Relaxed structures from a DFT study of Os on Si's site in SiC (P63mc); 4H polytype, on the quasi-cubic site of Si

They can include metastable forms, forms that only their symmetry keeps from distorting, and reference structures, such as a clean host or a free molecule. Many lattices were held, and may come from another functional. Learned potentials proposed many of the starting structures, and made any amorphous part.

A supercell with the defect (80 C, 1 Os and 79 Si atoms, charge +1, net moment 1 μB), relaxed in HSE06:
160
Lattice="-6.1558 10.6622 0 7.6948 -2.6655 -10.0772 -12.3116 -5.3311 0" pbc="T T T"
Si -4.614 -7.993 -10.074
Si 4.618 -2.66 -10.075
Si -9.228 -0.001 -10.073
Si -3.081 5.329 -10.075
Si 0.002 5.334 -10.075
C -6.156 -5.331 -8.189
C -3.08 -5.342 -8.199
C -7.697 -2.664 -8.19
C -4.628 -2.662 -8.2
C -1.539 -2.665 -8.169
C 1.547 -2.662 -8.195
C 4.619 -2.664 -8.187
C -9.232 0.001 -8.186
C -6.157 0 -8.189
C -3.084 0.005 -8.191
C 0.005 0.006 -8.19
C 3.079 0.002 -8.187
C -10.772 2.664 -8.187
C -7.695 2.665 -8.189
C -4.618 2.664 -8.191
C -1.539 2.667 -8.187
C 1.54 2.669 -8.188
C -6.155 5.322 -8.195
C -3.078 5.331 -8.186
C 0 5.332 -8.188
Si -4.621 -6.225 -7.562
Si -6.163 -3.555 -7.564
Si -3.104 -3.569 -7.601
Si 0.021 -3.567 -7.599
Si -7.696 -0.889 -7.558
Si -4.623 -0.888 -7.563
Si -1.539 -0.865 -7.592
Si 1.542 -0.886 -7.563
Si 4.617 -0.888 -7.558
Si -9.234 1.776 -7.558
Si -6.157 1.775 -7.56
Si -3.081 1.783 -7.561
Si 0.002 1.785 -7.56
Si 3.077 1.779 -7.559
Si -7.697 4.437 -7.562
Si -4.615 4.437 -7.562
Si -1.538 4.444 -7.558
Si 1.539 4.445 -7.558
Si -3.072 7.107 -7.562
Si 0 7.108 -7.558
C -7.696 -6.221 -5.663
C -9.238 -3.553 -5.663
C -6.168 -3.558 -5.666
C -3.144 -3.599 -5.706
C -10.774 -0.885 -5.663
C -7.7 -0.89 -5.662
C -4.626 -0.89 -5.663
C 1.539 -0.888 -5.665
C -1.552 -0.793 -5.675
C -12.314 1.775 -5.663
C -9.237 1.773 -5.662
C -6.159 1.774 -5.663
C -3.084 1.793 -5.665
C 0.003 1.791 -5.664
C -10.782 4.43 -5.666
C -7.7 4.431 -5.663
C -4.608 4.43 -5.666
C -1.539 4.444 -5.662
C -6.09 7.047 -5.687
C -3.069 7.105 -5.666
Os -1.528 -2.655 -5.086
Si -9.226 -5.326 -5.039
Si -6.16 -5.334 -5.039
Si -10.766 -2.655 -5.037
Si -7.703 -2.663 -5.039
Si -4.654 -2.658 -5.029
Si -9.236 0 -5.039
Si -6.167 0.001 -5.038
Si -3.122 0.034 -5.022
Si 0.037 0.036 -5.025
Si -13.842 2.667 -5.039
Si -10.775 2.656 -5.038
Si -7.698 2.654 -5.038
Si -4.624 2.663 -5.035
Si -1.539 2.673 -5.037
Si -9.246 5.288 -5.027
Si -6.15 5.278 -5.023
Si -3.074 5.329 -5.038
Si 0 5.331 -5.039
Si -4.576 8.009 -5.028
C -9.232 -5.331 -3.15
C -13.848 2.665 -3.151
C -12.311 5.33 -3.151
C -3.079 5.33 -3.151
C -10.771 -2.663 -3.148
C -7.697 -2.666 -3.149
C -4.622 -2.667 -3.147
C -12.313 0 -3.15
C -9.234 0 -3.149
C -6.158 0 -3.148
C -3.085 0.005 -3.141
C 0.006 0.008 -3.145
C -10.773 2.663 -3.149
C -7.695 2.664 -3.147
C -4.619 2.666 -3.147
C -1.54 2.665 -3.15
C -9.237 5.327 -3.146
C -6.156 5.326 -3.142
C -7.682 8.013 -3.109
C -4.609 7.997 -3.147
Si -10.764 -4.435 -2.516
Si -7.693 -4.443 -2.521
Si -12.311 -1.776 -2.521
Si -9.233 -1.774 -2.519
Si -6.163 -1.775 -2.517
Si -3.106 -1.763 -2.503
Si -13.85 0.889 -2.522
Si -10.773 0.887 -2.52
Si -7.697 0.887 -2.519
Si -4.624 0.895 -2.512
Si -1.538 0.894 -2.516
Si -9.235 3.546 -2.515
Si -6.156 3.548 -2.512
Si -15.379 3.556 -2.516
Si -12.31 3.553 -2.52
Si -3.078 3.555 -2.518
Si -10.776 6.217 -2.516
Si -7.697 6.196 -2.507
Si -4.612 6.218 -2.516
Si -6.122 8.904 -2.498
C -10.769 -4.444 -0.625
C -12.311 -1.777 -0.626
C -9.232 -1.776 -0.621
C -6.155 -1.777 -0.623
C -13.853 0.89 -0.628
C -10.772 0.889 -0.622
C -7.693 0.889 -0.62
C -4.615 0.893 -0.622
C -1.537 0.889 -0.622
C -15.387 3.554 -0.623
C -12.311 3.554 -0.625
C -9.233 3.554 -0.621
C -6.154 3.555 -0.621
C -3.077 3.555 -0.623
C -13.849 6.218 -0.626
C -10.772 6.22 -0.623
C -7.694 6.221 -0.619
C -4.616 6.222 -0.623
C -9.235 8.888 -0.615
C -6.149 8.889 -0.613
Si -10.774 -2.67 -0.01
Si -7.695 -2.671 -0.01
Si -12.318 0.001 -0.012
Si -9.234 0 -0.008
Si -6.152 0.001 -0.008
Si -13.851 2.664 -0.003
Si -10.776 2.667 -0.007
Si -7.692 2.667 -0.005
Si -4.615 2.668 0
Si -1.539 2.666 -0.003
Si -15.389 5.33 -0.002
Si -12.313 5.329 -0.004
Si -9.237 5.33 0.001
Si -6.152 5.331 0.001
Si -3.078 5.331 -0.003
